Calculated properties

According to harmonic transition-state theory on RPBE//rev-vdW-DF2, the dissociation of adsorbed CH3CH(CH3)O into adsorbed CH3CHCH3 and O on Si/Ti-terminated C54 TiSi2(131) (a < b < c setting) has a log10 kf(200 °C) in s⁻¹ of -0.2, a log10 kf(300 °C) in s⁻¹ of 2.1, a log10 kf(400 °C) in s⁻¹ of 3.7 and a base-10 logarithm of the per-site reverse rate constant in s⁻¹ at 300 °C and unit coverages of -1.9.